Calculated properties

amorphous SiO2 on amorphous InGaZnO4, O atom (bonded to 1 N at 1.37 Å and 2 Ga at 2.00 to 2.03 Å; bonded to the added N; 2.6 Å into the amorphous InGaZnO4 from the interface) at an O vacancy with 2 N in place of 2 O beside it (charge +5; spin moment 1 μB; 1.4 Å into the amorphous InGaZnO4 from the interface) in a stack
functional: HSE06 ΔSCF
remark: atoms' shifts narrowly missed their lab check; one small model of the interface; the mean of any spin-split line; includes a wider rearrangement of the stack; an unsure alignment; atoms move off their sites; the defect has rebonded away from its first site
core-level O 1s binding-energy shift (relative to the same atom without the defect): 3.35 eV

amorphous Al₂O₃ on an amorphous InGa₃Zn₂O₈ substrate, O atom (bonded to 2 Al at 1.76 to 1.86 Å and 1 Ga at 1.83 Å; 3.3 Å from the defect's centre; 0.1 Å into the amorphous Al2O3 from the interface) at an O vacancy with added NH (charge 0; 0.6 Å into the amorphous Al2O3 from the interface) in a stack
functional: PBEsol ΔSCF on HSE06 geometries
remark: atoms' shifts narrowly missed their lab check; one small model of the interface; includes a wider rearrangement of the stack
core-level O 1s binding-energy shift (relative to the same atom without the defect): 0.44 eV
initial-state part of the O 1s shift (relative to the same atom without the defect): 0.57 eV
final-state (screening) part of the O 1s shift (relative to the same atom without the defect): -0.13 eV

amorphous Ga-Zn-O with Ga:Zn = 5:1, O atom (neighbours Ga at 1.89 Å (which has 4 O), Ga at 1.92 Å (4 O), Ga at 1.97 Å (6 O), Zn at 2.07 Å (6 O)), undefected host, quenched structure no. 3
functional: HSE06 ΔSCF on r2SCAN geometries
remark: not checked against measurements; a learned potential made the glass
core-level O 1s binding-energy shift (relative to its element's mean in the defect-free film): 0.47 eV

amorphous Ga-Zn oxide (Ga:Zn = 1:1), O atom (neighbours Ga at 1.79 Å (which has 4 O), Zn at 1.96 Å (4 O), Zn at 1.99 Å (4 O)), defect-free, quenched sample 4
functional: HSE06 ΔSCF on r2SCAN geometries
remark: not checked against measurements; a learned potential made the glass
core-level O 1s binding-energy shift (relative to its element's mean in the defect-free film): -0.58 eV